crystal; space group; system; functional; remark; work function [eV]
(10-11)-oriented intermetallic Ni2AuIn4 surface; R-3m; 3.6 Å slab; HSE12s; -; 4.0
(010)-oriented intermetallic Ta2NbW3 surface; Cmmm; 6.8 Å slab; PBEsol; -; 4.8
(010)-oriented VWAsP surface; Pmn2_1; 17.1 Å slab; HSE06; -; 4.8
(001)-oriented intermetallic Sn2HgBi2 surface; P-1; 11.5 Å slab; optB86b-vdW; -; 4.2
intermetallic LaNi3Zn2; -; film with its surfaces parallel to the (110) planes, film thickness ~12 Å, plane indexed on the ordered lattice, Cu replacing the outermost Ni atoms; PBEsol; -; 3.6
vanadium nitride (V4N3); I4/mmm; (100) slab, 6.1 Å slab; PBEsol; -; 3.7
Ta8Pd; I4/mmm; (100) surface, 9.6 Å film; PBEsol; -; 4.0
ScInAl; P-6m2; (11-20) surface, 7.0 Å film; r2SCAN+D3(BJ); -; 4.2
ZrZn3; P63/mmc; (0001) surface, 8.6 Å film; PBEsol; -; 3.9
(010)-oriented intermetallic Mg2Ir3Zn3 surface; Amm2; 17.8 Å slab; r2SCAN+SOC; -; 4.6
(110)-oriented intermetallic Rh3CoGa4 surface; P4/mmm; 6.3 Å slab; r2SCAN; -; 4.8
barium iridium nickel silicide (BaIrNiSi2); I-4m2; (100) slab, 8.0 Å slab; LDA; -; 3.4
(110)-oriented intermetallic Ca3In3Sn2 surface; Cmcm; 8.7 Å slab; HISS; -; 4.0
Bi2S2Se; -; As-on-Se substitution in a sheet, 1/7 substitution; PBEsol+D3(BJ); -; 6.2
(10-10)-oriented intermetallic TiRh3 surface; P6_3/mmc; 9.4 Å slab; rev-vdW-DF2; -; 4.6
(010)-oriented intermetallic Pd3NiZn2 surface; Cmmm; 19.0 Å slab; HSE06; doubtful; 4.4